Computed values

ωB97X-D3(BJ) predicts that the gas-phase ligand-transfer reaction leading from RhCl(CO)2 + Al(N(CH3)2)3 to Rh(N(CH3)2)(CO)2 + Al(N(CH3)2)2Cl has a Rh-N bond length in the first product (bond formed by the reaction) of 1.91 angstrom, a Mayer bond order of the first product's new rhodium–nitrogen bond of 0.80, a Hirshfeld stockholder charge on the first product's rhodium atom of 0.22 e, a newly formed Al–Cl bond distance in product 2 of 2.10 angstrom, a MBO(Al–Cl) for the new bond in the second product of 1.13 and a Hirshfeld charge on Al in the second product of 0.57 e.
ωB97X-D3(BJ) gives gaseous Rh(NMe2)3⁺ (doublet, cation of: tris(dimethylamido)rhodium) (remark: a structure keeps a stray imaginary mode) a center–ligand internuclear distance R(Rh–N) of 1.828 angstrom and an angle between two Rh–N bonds of 120 deg.